Simulation summary

Formula & Space group & System & Functional & Result \\
\hline
AuGa₂Sc₄Zn & R3̄m & - & r2SCAN & L* (CIELAB colour) 75; CIELAB a* (+ red, − green) 1; CIE b* 1; chroma in the CIE L*a*b* colour space 2 \\
CoSi₃Sm & I4mm & - & r2SCAN & ⟨q_Bader⟩(Sm) 1.55 e; ⟨q_Bader⟩(Co) -1.02 e; ⟨q_Bader⟩(Si) -0.18 e \\
CaGeIr₂Si & I4mm & Ir-193 Mossbauer data & r2SCAN & iridium isomer shift referenced to metallic iridium -0.39 mm/s \\
CuSi₄Ti₂ & Cmcm & - & r2SCAN & cell volume per atom 14 Å³/atom \\
Ir₅NiY₆ & Cmmm & - & r2SCAN & PDOS(E_F) of yttrium 4d orbitals per eV per atom of Y 0.22; PDOS(E_F) of nickel 3d orbitals per eV per atom of Ni 0.47; PDOS(E_F) of iridium 5d orbitals per eV per atom of Ir 0.35 \\
Se₆Ta₃V & P6₃22 & - & r2SCAN & PDOS(E_F) of tantalum 5d orbitals per eV per atom of Ta 0.20; PDOS(E_F) of vanadium 3d orbitals per eV per atom of V 0.46; PDOS(E_F) of selenium 4p orbitals per eV per atom of Se 0.042 \\
ScY₃Zn₂ & Pmc2₁ & - & r2SCAN & L* (CIELAB colour) 78; CIELAB a* (+ red, − green) 0.00; CIE b* 4; chroma in the CIE L*a*b* colour space 4 \\
AuHfPdZn & F4̄3m & - & r2SCAN & intensity reflection coefficient at 450 nm 35 %; intensity reflection coefficient at 550 nm 34 %; intensity reflection coefficient at 633 nm 64 %; intensity reflection coefficient at 650 nm 68 % \\